Computed values

CaBi2ZrO6 in R-3, no. 148 / HSE06+BSE / BSE refractive index at 589 nm: 2.497